First-principles data

Sc3PdO [I4/mcm] by SevenNet-l3i5 (machine-learned potential) -> elastic stiffness coefficient c44 28.55 GPa, Poisson's ratio νH in the Hill approximation 0.347, isotropic aggregate VP 5.067 km s⁻¹, polycrystalline transverse sound velocity 2.453 km s⁻¹, elastic-constant Debye temperature TD 321.2 K
BaCu2AgIn intermetallic [I4mm] by GGA-PBEsol (remark: doubtful: the cell and its end members may not have kept one structure) -> BaAg3In–BaCu3In mixing energy (I4mm endmembers as reference) 1.701 meV per atom
chalcostibite CuSbS2 [Pnma], vanadium dopant on a Cu site, 1 in 8 by GGA-PBEsol (remark: doubtful: the moment doesn't fit the electron count, so bands are partly filled on this k-mesh) -> total spin magnetic moment of the cell 1.851 Bohr magnetons, maximum local spin moment 1.401 Bohr magnetons
SrLa2Ag6 intermetallic [P6/mmm] by PET-OMAD-S (machine-learned potential) (remark: doubtful: it relaxed to a cell whose proportions differ from the given one's by over 8%) -> bulk modulus 51 GPa
K2MgCl2I2 [I4/mmm], Te dopant on a Cl site, 1 in 10 by LDA -> total spin magnetic moment of the cell 1 Bohr magnetons, maximum local spin moment 0.600 Bohr magnetons
Zr4RuN2 (zirconium ruthenium nitride) [Cmcm], Ti dopant on a Zr site (next to 2 N and 2 Ru), 1 in 16 by HSE -> average DOS within approximately ±0.4 eV of the Fermi level 0.352 states/eV per atom
SnGe3Se3Te (010) [Cm], 4.1 Å film by r²SCAN -> ionisation energy 5.01 eV
Nb3Au2 [I4/mmm], Ir substituting for Au, 25% Ir by LDA -> average DOS within approximately ±0.4 eV of the Fermi level 0.759 states/eV per atom
FeCu8 [I4/mmm], (001) surface, 7.1 Å film by vdW-DF2 (remark: not the ground state) -> calculated band gap Eg 0.00 eV
InSc3O6 [Cm] by r²SCAN -> lattice parameter a 11.94 angstrom, b-axis length 3.192 angstrom, cell parameter along the c axis 6.813 angstrom, density 4.617 g/cm^3, avg. NN distance rNN 2.050 angstrom, angle between the a and c axes of the conventional cell 106.8 °
4Hb-TaS2 [P63/mmc] by SG4 -> average DOS within approximately ±0.4 eV of the Fermi level 0.511 states/eV per atom
Cs3LaI6 [P42/m], Br substituting for I (5-fold site), 1 in 24 by LDA (remark: doubtful: it includes the strain energy of another functional's geometry) -> ΔE_sub -0.46 eV